r2SCAN+rVV10 run on m-HfO2 (-111) slab in vacuum (P21/c, 2 cation layers), 4 H2O adsorbed on each surface per 44 Å² cell (remark: this method missed its lab check) finished: surface energy (mean of both faces, relative to the crystal and free H2O at 0 K) = -0.4 J/m², energy change from the bare film (per H2O taken up, negative if favorable) = -1.263 eV
r2SCAN+rVV10 run on bare Mo(110), reaction MoCl5 → MoCl4* + Cl* at a full inhibitor layer of butyl(dimethylamino)dimethylsilane (bound by SiMe2(nBu)(NMe2) → SiC8H20N* + ½ H2; 2.0 per nm²), 1.54 nm² cell (remark: not checked against measurements; other bonds change too; the inhibitors move aside, over an unknown barrier) finished: reaction energy (from the separated reactants to the adsorbed products) = -6.50 eV